## Cu2Al2O5 [No. 15]
DFT (r2SCAN) results
largest atomic moment: 0.60 μB
magnetisation: 0.00 T
lead of parallel spins over the best other order: -40 meV per magnetic atom